* InGaTe2, sheet: optB88-vdW (remark: doubtful) ionization energy 5.4 eV
* Mg2 S1 Se6 Sn1, two-dimensional crystal: GGA-PBE (remark: doubtful) ionization energy 6.2 eV
* WS2 (tungsten disulphide), two-dimensional crystal: GGA-PBE ionization energy 5.7 eV
* HfZrSe4, sheet, +3% uniaxial strain along a shortest lattice vector: LDA ionization energy 5.7 eV
* HfTiS2Se2, sheet, -0.8% biaxial strain in its plane: HSE03 ionization energy 5.9 eV
* MoTe2 (molybdenum(IV) telluride), two-dimensional crystal, strained +2% along both in-plane axes: LDA ionization energy 5.2 eV
* Mo1 Se1 Te1, two-dimensional crystal, uniaxially strained by +3% along a shortest lattice vector: LAK (remark: doubtful) ionization energy 4.8 eV
* MoS2 (molybdenum(IV) sulfide), two-dimensional crystal, strained -0.8% along both in-plane axes: GGA-PBE ionization energy 5.9 eV
* Bi1 Sb1 Se4 Sn1, two-dimensional crystal: r²SCAN (remark: doubtful) ionization energy 5.7 eV
* SnGeSe4, sheet, +1.2% biaxial strain in its plane: GGA-PBE ionization energy 5.9 eV
* Bi2 Ge1 Te4, two-dimensional crystal, in-plane uniaxial ε = -0.5%, ⊥ shortest lattice translation: revPBE (remark: doubtful) ionization energy 4.6 eV
* Br6 Mg2 Sn1, two-dimensional crystal, strained +3% along both in-plane axes: GGA-PBE ionization energy 6.6 eV